Formula	Symmetry	Method	Remark	Energy of mixing ΔE<sub>mix</sub> (reference states: Ba<sub>2</sub>PtAuAs<sub>2</sub> and Ba<sub>2</sub>PtLiAs<sub>2</sub>, both in space group P-6m2) [meV atom⁻¹]
Ba<sub>4</sub>Pt<sub>2</sub>LiAuAs<sub>4</sub>	Imm2, #44	vdW-DF2	doubtful: it includes the strain energy of another functional's geometry	0.097